Computed values

Q: What does PBEsol give for an adsorbed Ag monomer on two Ag monolayers grown pseudomorphically on Mo(110) (remark: the same calculation in r2SCAN+rVV10 missed its lab check on metal adatoms; the added element's arrangement is assumed)?
A: The adsorption energy from the free atom (negative if bound) is -2.552 eV.

Q: What does r2SCAN+rVV10 give for single-atom Ta on monolayer h-BN (remark: this method missed its lab check on metal adatoms; functionals disagree on its spin)?
A: The adsorption energy from the free atom (negative if bound) is -0.804 eV.

Task: estimate the r2SCAN+rVV10 result for a single Si adatom on bare TiC(100) (remark: not checked against measurements).
Answer: adsorption energy from the free atom (negative if bound) -4.045 eV

Task: estimate the rev-vdW-DF2 result for a lone Mn ad-atom directly on InP(110), with no layer in between (remark: the same calculation in r2SCAN+rVV10 missed its lab check on metal adatoms; the adatom is metastable, as it's lower once it enters or rearranges the surface).
Answer: adsorption energy from the free atom (negative if bound) -2.366 eV

Task: estimate the r2SCAN+rVV10 result for a single Co adatom on Cu(100) with 0.25 ML Sb substituted into the top layer (remark: this method missed its lab check on metal adatoms; the adatom is metastable, as it's lower once it enters or rearranges the surface; the added element's arrangement is assumed).
Answer: adsorption energy from the free atom (negative if bound) -2.930 eV

Task: estimate the PBEsol result for an adsorbed Y monomer on the clean (0001) surface of beta-Si3N4 (remark: the same calculation in r2SCAN+rVV10 missed its lab check on metal adatoms; the adatom is metastable, as it's lower once it enters or rearranges the surface; the surface is metastable, as it has a lower form).
Answer: adsorption energy from the free atom (negative if bound) -7.523 eV

Q: What does PBEsol give for a lone tin adatom on monolayer MoSe2 (remark: the same calculation in r2SCAN+rVV10 missed its lab check on metal adatoms)?
A: The adsorption energy from the free atom (negative if bound) is -1.133 eV.

Task: estimate the rev-vdW-DF2 result for a lone Hf ad-atom directly on AlN(10-10), with no layer in between (remark: the same calculation in r2SCAN+rVV10 missed its lab check on metal adatoms; the adatom is metastable, as it's lower once it enters or rearranges the surface).
Answer: adsorption energy from the free atom (negative if bound) -4.829 eV

Q: What does rev-vdW-DF2 give for a single Mn adatom on bare W-terminated WC(0001) (remark: the same calculation in r2SCAN+rVV10 missed its lab check on metal adatoms; functionals disagree on its spin)?
A: The adsorption energy from the free atom (negative if bound) is -3.072 eV.

Task: estimate the HSE06+D3(BJ)//r2SCAN+rVV10 result for one sulfur atom adsorbed on a 1T-phase SnS2 monolayer (remark: not checked against measurements).
Answer: adsorption energy from the free atom (negative if bound) -2.114 eV

Q: What does PBEsol give for a single Co adatom on Al(111) with 0.25 ML In substituted into the top layer (remark: the same calculation in r2SCAN+rVV10 missed its lab check on metal adatoms; the adatom is metastable, as it's lower once it enters or rearranges the surface; functionals disagree on its spin; the added element's arrangement is assumed)?
A: The adsorption energy from the free atom (negative if bound) is -4.832 eV.

Task: estimate the r2SCAN+rVV10 result for one Mo adatom on the Ag(111) surface biaxially compressed by 3% (remark: this method missed its lab check on metal adatoms).
Answer: adsorption energy from the free atom (negative if bound) -1.834 eV

Task: estimate the RPBE result for a Sn monomer on W(211) (remark: the same calculation in r2SCAN+rVV10 missed its lab check on metal adatoms).
Answer: adsorption energy from the free atom (negative if bound) -4.476 eV

Q: What does RPBE give for a lone Al ad-atom directly on TaC(100), with no layer in between (remark: the same calculation in r2SCAN+rVV10 missed its lab check on metal adatoms)?
A: The adsorption energy from the free atom (negative if bound) is -2.618 eV.

Task: estimate the r2SCAN+rVV10 result for a Cl monomer on Au(100) (remark: not checked against measurements).
Answer: adsorption energy from the free atom (negative if bound) -2.877 eV

Q: What does PBEsol give for a Pd monomer on Re(0001) (remark: the same calculation in r2SCAN+rVV10 missed its lab check on metal adatoms)?
A: The adsorption energy from the free atom (negative if bound) is -4.403 eV.

Q: What does RPBE give for a single Pt adatom on Ni(111) under 1.5% of biaxial tension (remark: the same calculation in r2SCAN+rVV10 missed its lab check on metal adatoms; the adatom is metastable, as it's lower once it enters or rearranges the surface)?
A: The adsorption energy from the free atom (negative if bound) is -4.147 eV.

Q: What does RPBE give for a single Ru adatom on Ir(111) with a quarter monolayer of C (remark: the same calculation in r2SCAN+rVV10 missed its lab check on metal adatoms; the added element's arrangement is assumed)?
A: The adsorption energy from the free atom (negative if bound) is -6.619 eV.

Task: estimate the RPBE result for a single Ru adatom on two layers of pseudomorphic Co on Rh(111) (remark: the same calculation in r2SCAN+rVV10 missed its lab check on metal adatoms; it's partly embedded in the top layer; functionals disagree on its spin; the added element's arrangement is assumed).
Answer: adsorption energy from the free atom (negative if bound) -4.478 eV

Q: What does PBEsol give for a single Mo adatom on Ta(110) with 0.25 ML Ge substituted into the top layer (remark: the same calculation in r2SCAN+rVV10 missed its lab check on metal adatoms; the adatom is metastable, as it's lower once it enters or rearranges the surface; the clean slab's structure differs between functionals; the added element's arrangement is assumed)?
A: The adsorption energy from the free atom (negative if bound) is -5.965 eV.

Q: What does PBEsol give for a lone Re ad-atom directly on MgO(100), with no layer in between (remark: the same calculation in r2SCAN+rVV10 missed its lab check on metal adatoms)?
A: The adsorption energy from the free atom (negative if bound) is -1.241 eV.

Task: estimate the rev-vdW-DF2 result for a lone Au adatom on bare wurtzite ZnO(10-10) (remark: the same calculation in r2SCAN+rVV10 missed its lab check on metal adatoms).
Answer: adsorption energy from the free atom (negative if bound) -1.474 eV

Q: What does r2SCAN+rVV10 give for one aluminum atom adsorbed on a 1T-phase PtSe2 monolayer (remark: this method missed its lab check on metal adatoms; may depend on the cell and k-mesh)?
A: The adsorption energy from the free atom (negative if bound) is -2.016 eV.

Task: estimate the HSE06+D3(BJ)//r2SCAN+rVV10 result for a single Ag adatom on single-layer WSe2 with its in-plane lattice constant expanded by 1.5% in both directions (remark: the same calculation in r2SCAN+rVV10 missed its lab check on metal adatoms).
Answer: adsorption energy from the free atom (negative if bound) -0.755 eV

Q: What does rev-vdW-DF2 give for one Mg atom adsorbed on Si(111) with each topmost Si atom capped by a single F (remark: the same calculation in r2SCAN+rVV10 missed its lab check on metal adatoms; an idealized termination)?
A: The adsorption energy from the free atom (negative if bound) is -0.743 eV.